Calculated properties

[HSE06 ΔSCF on r²SCAN+rVV10 geometries] GaAs(100)-(2×2), ending in As-S pairs, surface Ga atom (bonded to 3 As and S; 1.5 Å below the surface's top heavy atom; one of 8 alike) (remark: its lab check passed, but had no case like this): Ga 2p3/2 binding energy shift relative to the substrate peak = 0.23 eV
[rev-vdW-DF2//PBE0-D3(BJ)] gas-phase reaction Zn(C2H5)(dmap) → Zn(C2H5)(CH3) + CH3N(CH3)CH2CHO, dmap: 1-dimethylamino-2-propoxide (remark: the same calculation in ωB97M-V missed its lab check on main-group barriers): activation enthalpy of an individual reaction step at 298 K = 182.8 kJ/mol
[DFT-r2SCAN] AlN, complex of H at an interstitial site and a Mg-on-Al substitution, energetically preferred configuration in each charge state (remark: the pair may not be bound; not checked against measurements): (0/2−) thermodynamic transition level above the valence band edge = 3.37 eV, pressure coefficient of ε(0/-2) − E_V = 8 meV/GPa, ∂(E_CBM − ε(0/-2))/∂P = 34 meV/GPa
[r²SCAN+rVV10//rev-vdW-DF2] NH3 on Ir(111) (remark: the same calculation in rev-vdW-DF2 missed its lab check): surface binding energy of the adsorbate, E_b (negative if bound) = -1.48 eV
[ωB97X-D3(BJ)] gaseous GaMe2(SiMe3), name: dimethyl(trimethylsilyl)gallium: energy of zero-point vibrations = 4.979 eV
[HSE06 on r²SCAN geometries] extra Cu atom in phosphosilicate glass with one P to eight Si, E_F halfway between the valence and conduction band edges (remark: not checked against measurements; the glass is a bond-switching model): ground-state charge state = 1 e
[r²SCAN+rVV10] amorphous-phase HfO2, reaction Hf-O + HF → Hf-F + H-O of one molecule with one Hf-O bond, single reaction site picked for a low TS: breaking bond 2.08 Å, first shell of attacked Hf 6 O, first shell of leaving O 3 Hf, angles to the bond at leaving atom 106° and 147° (remark: a learned potential made the glass): calculated E_g(Γ) before the molecule arrives = 4.54 eV
[optB86b-vdW] bilayer of α-In2Se3-type Ga2S3 (fourfold side down) on α-In2Se3-type Ga2S3 (fourfold side up) in AcBbA CbBaC stacking, sites labeled bottom to top, uppercase for anions and lowercase for cations (remark: not checked against measurements): VBM relative to the vacuum level above = -6.925 eV, CBM vs. vacuum (top surface) = -5.382 eV
[DFT-r2SCAN] Al6Re (Cmcm) (remark: not checked against measurements): electron-phonon coupling parameter = 0.444, transport electron-phonon coupling constant λ_tr along a = 0.428, b-axis transport EPC constant = 0.447, transport electron-phonon coupling constant λ_tr along c = 0.505, Allen-Dynes logarithmic average phonon frequency = 19.6 meV
[rev-vdW-DF2] Al(CH3)Cl2/NiAl(110) with mixed Al/Ni termination (remark: this method missed its lab check): surface binding energy of the adsorbate, E_b (negative if bound) = -1.54 eV, formation energy relative to Al(s), CH4(g), HCl(g) and H2(g) = -3.07 eV
[optB88-vdW//r²SCAN+rVV10] bare ruthenium(0001), reaction HfCp(NMe2)3 → C11H22HfN3* + H* (by C-H scission; HfCp(NMe2)3 = (cyclopentadienyl)tris(dimethylamido)hafnium) at a full inhibitor layer of iodoethane (bound by EtI → C2H4* + I* + ½ H2; 2.5 per nm²), in-plane cell area 1.57 nm² (remark: not checked against measurements; an unconfirmed saddle): apparent activation energy relative to the separated reactants = -0.14 eV, activation barrier from the adsorbed state = 0.86 eV, inhibitor-induced shift in transition-state energy (inhibited minus uninhibited surface, each at its best site) = 2.04 eV
[DLPNO-CCSD(T)/CBS//B3LYP-D4 plus ωB97M-V/SMD solvation] the aqueous cleavage of the Si-O bond of Si(OSiH3)2(OH)-OH (a cluster model of SiO2) by HF with H3O⁺, 3 further explicit waters, etchant at 1 mol/L, its parts already together, associative path (remark: this method missed its lab check; the change with temperature is unreliable): log₁₀(k_TST/s⁻¹) per bond (80 °C, [preassociated etchant] = 1 M) = 0.2
[r²SCAN+rVV10] amorphous Si40O40N18C10H14 cell representing SiOCN with 11 at.% H, reaction Si-O + NH3 → Si-NH2 + H-O of one molecule with one Si-O bond, at one 1.68 Å bond picked for a low transition state, with the attacked Si bonded to 2 O, 1 N and 1 C, and the leaving O to 2 Si at an angle of 153° to the bond (remark: the glass is a bond-switching model; other bonds change too): ZPVE contribution to the reactant-complex energy (w.r.t. the infinitely separated molecule and glass) = 0.16 eV
[PBE0-D3(BJ)//ωB97X-D3(BJ)] gas-phase dissociative ionization e⁻ + iPr-amd → (CH3)2CHNCNCH(CH3)2 + CH3⁺ + 2 e⁻, parent molecule: the neutral radical of the N,N'-diisopropylacetamidinato ligand (remark: not checked against measurements): thermodynamic energy threshold E_thr at 0 K = 11.11 eV
[r²SCAN+rVV10] HCHO on clean Co(0001), adsorbed as the whole molecule, 1.19 per square nanometre (remark: this method missed its lab check): adsorption energy, negative when adsorption is favourable = -1.36 eV
[DFT-r2SCAN] amorphous In-Ga oxide (In:Ga = 1:2), Ga atom (neighbours O at 1.81, 1.84, 1.88 and 1.89 Å; nearest metal In at 3.01 Å; 1.97 Å from the defect) at an O vacancy (charge +1; the missing O was bonded to 3 Ga; nearest metals Ga at 1.9 Å, Ga at 2.0 Å, Ga at 2.5 Å, In at 3.2 Å and Ga at 3.3 Å) (remark: not checked against measurements; a learned potential made the glass; it may ionize in a larger cell; this method's Ga and In couplings were 30 to 70% too small in two measured radicals; the isotropic part lacks core polarization; this form is never the stable one in HSE06): ⁶⁹Ga isotropic HFC constant = 125 MHz, smallest-magnitude principal value of the ⁶⁹Ga hyperfine tensor = 119 MHz, gallium-69 principal hyperfine parameter A of intermediate magnitude = 120 MHz, principal ⁶⁹Ga hyperfine coupling constant of largest magnitude = 137 MHz
[transition-state theory on optB88-vdW//r²SCAN+rVV10] bare molybdenum(110), reaction Si(nPr)(OMe)3 → SiC5H13O2* + CH2O* + H* (in which further bonds part too; Si(nPr)(OMe)3 = trimethoxy(propyl)silane), surface cell area 1.12 nm², p = 10 Pa (remark: r2SCAN+rVV10 missed its lab check on sticking probabilities; with estimated vibrations): log10 of the reaction probability at 250 °C = 0.0
[RPBE on rescaled r²SCAN geometries] CuAl2 (I4/mcm), unsupported 0.57-nm-thick nanosheet with (110) faces, made, 5 atomic layers, Al termination on both faces, as-cut d_12 = 1.35 Å to the subsurface Al layer, ordered N overlayer on the top face, coverage 4.9 atoms nm⁻², T = 300 K, I ∥ [001] (remark: not checked against measurements): Sharvin conductance per unit width with E_F shifted by -0.2 eV = 2.33 G₀/nm, Sharvin conductance per unit width with E_F shifted by -0.1 eV = 3.12 G₀/nm, Sharvin conductance per unit width with E_F shifted by +0.1 eV = 4.02 G₀/nm, Sharvin conductance per unit width with E_F shifted by +0.2 eV = 3.48 G₀/nm
[RPBE on rescaled r²SCAN geometries] ZrSi2 (Cmcm), H at an interstitial site, H2 partial pressure of 1 bar, provided no compound precipitates (remark: not checked against measurements): common logarithm of the equilibrium H-to-host atom ratio in solid solution at 100 °C = -18.4, common logarithm of the equilibrium H-to-host atom ratio in solid solution at 400 °C = -11.7, common logarithm of the equilibrium H-to-host atom ratio in solid solution at 800 °C = -8.5
[PBE0-D3(BJ)/SMD//B3LYP-D4] the aqueous cleavage of the Si-N bond of Si(NH2)3-NHSi(OH)3 (a cluster model of silicon nitride) by OH⁻, 3 further explicit waters, etchant at 1 mol/L, associative path (remark: this method missed its lab check; in ωB97M-V/SMD it lies below a neighboring minimum, so is no barrier from that side): ΔG(TS2, 2 H transfers) vs. separated reactants at 25 °C = 27.8 kJ/mol, relative Gibbs energy of TS4 (hydrogen transfer, 25 °C, separated reactants taken as zero) = -1.4 kJ/mol
[transition-state theory on rev-vdW-DF2//r²SCAN+rVV10 (no better than guessing on published processes)] bare TiN(100) versus amorphous Al2O3 with 7.2 OH per nm², initial uptake of TiCl4 with no inhibitor, precursor at 10 Pa (remark: this method missed its lab check on sticking probabilities; first steps on ideal surfaces, not a film's selectivity; one patch of a glass that a learned potential made; the slab has a lower form; this approach missed its lab check on selectivity; uptake on TiN(100) may be too high): log10 of the uptake rate on TiN(100) over that on Al2O3 at 150 °C = 0.0, log10 of the uptake rate on TiN(100) over that on Al2O3 at 250 °C = 0.1, log10 of the uptake rate on TiN(100) over that on Al2O3 at 350 °C = 0.7
[DFT-r2SCAN] reduced-density amorphous InGaZnO4 (ρ = 4.75 g cm⁻³), O atom (bonded to 2 In, 1 Ga and 1 Zn; 2.34 Å from the defect) at an O vacancy (charge +2; the missing O was bonded to 1 In, 1 Ga and 1 Zn; nearest metals Zn at 1.7 Å, In at 2.3 Å, Ga at 2.3 Å, Ga at 3.3 Å and Zn at 3.5 Å) (remark: not checked against measurements; a learned potential made the glass; without the cell's charged background, about 0.2 eV higher per unit of positive charge; with the core hole its sign may differ): initial-state O 1s core-level binding energy shift relative to the O average in the defect-free film = 0.56 eV, initial-state O 1s core-level shift (CLS) from the same atom's binding energy in the pristine structure = 0.28 eV
[DFT-PBEsol] La,Ge-codoped polar orthorhombic (Pca2_1) Hf0.5Zr0.5O2 with La on 12.5% and Ge on 6.25% of the cation sites and compensating vacancies on 3.12% of the O sites, zero external stress, random alloy modelled by one Hf13Zr13La4Ge2O62 SQS (remark: not checked against measurements): lattice parameter a = 5.265 Å, lattice parameter b = 5.126 Å, lattice parameter c = 5.144 Å
[ωB97M-V/SMD//B3LYP-D4] transition state in the aqueous cleavage of the Al-O bond of [Al(OH)3-OSi(OH)3]⁻ (a cluster model of a silicate of Al) by water, 3 further explicit waters, in pure water, hydrolysis; at this point: Al-O breaks and 2 H transfers: Wiberg bond order (WBO) of the aluminum–oxygen bond to the leaving group = 0.33, central Al atomic charge (IAO) = 1.46 e, IAO atomic charge on the departing O atom = -0.95 e
[ωB97M-V//r²SCAN+rVV10] OH-terminated α-cristobalite SiO2(101), 4.9 single SiOH/nm², reaction O-SiCl3* + NH3 → O-SiCl2(NH2)* + HCl (co-reactant's ligand exchange; following O-H* + SiCl4 → O-SiCl3* + HCl; the grafted Si is bonded to one O of the surface), in-plane supercell area 1.63 nm² (remark: not checked against measurements): reaction energy with both reactants and products at infinite separation = 0.05 eV, reaction energy at the most stable site found, from separated reactants to separated products = -0.05 eV, reaction energy to the adsorbed product state, referenced to the separated reactants, before desorption = -0.42 eV, desorption energy of the gaseous product = 0.47 eV
[RPBE//r²SCAN+rVV10] adsorbate-free W(110), reaction TaCl5 → TaCl4* + Cl* (dissociative adsorption), in-plane supercell area 1.13 nm² (remark: not checked against measurements): energy of the product relative to the separated reactants = -2.46 eV, E(product, best site found) − E(separated reactants) = -2.98 eV
[a collision-limit estimate on ωB97M-V//PBE0-D3(BJ)] the gas-phase reaction Fe(CO)4(NMe3) → Fe(CO)3(NMe3) + CO (remark: not checked against measurements; unsure, as CCSD(T) disagrees; a ground state's spin is unsure): log10 of the upper limit to the high-pressure-limit rate constant (s⁻¹) at 200 °C = 9.2, log10 of the upper limit to the high-pressure-limit rate constant (s⁻¹) at 300 °C = 11.0, log10 of the upper limit to the high-pressure-limit rate constant (s⁻¹) at 400 °C = 12.3
[scalar-relativistic r²SCAN] Sc–Pb pair (neutral atoms, isolated), most stable electronic state found, E = 0 for the dissociated atoms (remark: not checked against measurements): pair potential V(r) at r = 0.3 Å = 9727.0 eV, pair potential V(r) at r = 0.35 Å = 6532.5 eV, pair potential V(r) at r = 0.4 Å = 4494.0 eV, pair potential V(r) at r = 0.45 Å = 3182.1 eV, pair potential V(r) at r = 0.5 Å = 2322.1 eV, pair potential V(r) at r = 0.6 Å = 1311.3 eV
[PBEsol + Landauer transport] hcp Ru(0001) / C40 TaSi2(0001) junction, stacking listed from the bottom, 3:1 coincidence supercell, up to 1% strain, close-packed rows aligned (remark: the same calculation in r2SCAN missed its lab check on sharp joins of pure metals; an idealized interface): areal resistance = 3.14 fΩ m², mean electron reflection probability for incidence from the lower Ru = 87.7 %, R̄ (incident from the upper TaSi2) = 41.4 %, areal Landauer conductance = 0.2053 ×10¹⁵ S/m²
[a collision-limit estimate on ωB97M-V//PBE0-D3(BJ)] gas-phase reaction MoCl5(OtBu) → MoCl5 + OtBu (remark: not checked against measurements; unsure, as CCSD(T) disagrees): log10 of the upper limit to the high-pressure-limit rate constant (s⁻¹) at 200 °C = 0.5, log10 of the upper limit to the high-pressure-limit rate constant (s⁻¹) at 300 °C = 3.9, log10 of the upper limit to the high-pressure-limit rate constant (s⁻¹) at 400 °C = 6.2
[r²SCAN+rVV10] monoclinic (P21/c) ZrO2 with Er on 18.8% of the cation sites and compensating vacancies on 4.69% of the O sites, stress-free, one quasi-random Zr26Er6O61 cell: lattice angle β = 98.5 °, volume per cation = 35.88 Å³
[DD-PBE0 on r²SCAN+rVV10 geometries] Sr-site-substituted SrTiO3 in the perovskite structure (1 Ba per 4 f.u.), (001) layer, in-plane strain ε_xx = ε_yy = 0%, Pm space group (remark: not checked against measurements; for one orientation of the dopants): calculated band-gap energy = 3.45 eV